Simulation summary

| Crystal | Case | Functional | Remark | Result |
|---|---|---|---|---|
| free-standing (100) slab of polar orthorhombic (Pca21) ZrO2 with 6 cation layers | polar axis along c, 1 O per surface replaced by 2 Cl each, per 26 Å² cell | r2SCAN+rVV10 | not checked against measurements; the k-mesh can miss a band edge | ionisation energy (mean of both faces) 8.34 eV; electron affinity referenced to the mean vacuum level of the two surfaces 4.44 eV; calculated band-gap energy (counting any surface states) 3.90 eV |
| vacuum-separated Hf0.5Zr0.5O2 (001) slab containing 6 cation layers and constructed from the monoclinic structure (space group P21/c) | Hf/Zr alternating plane by plane, εxx = εyy = -1.5%, unpassivated | r2SCAN+rVV10 | the same calculation in HSE06 missed its lab check; the k-mesh can miss a band edge | bulk-referenced ionization potential on the side with the higher vacuum level 7.89 eV; bulk-referenced IP of the surface with the lower vacuum energy 7.77 eV |
| free-standing (100) slab of polar orthorhombic (Pca21) HfO2 with 4 cation layers | polar axis along c, 2 O per surface replaced by 2 F each, per 25 Å² cell | HSE06 on r2SCAN+rVV10 geometries | this method missed its lab check; the k-mesh can miss a band edge | E_vac − E_VBM(bulk) averaged over both surfaces 10.36 eV |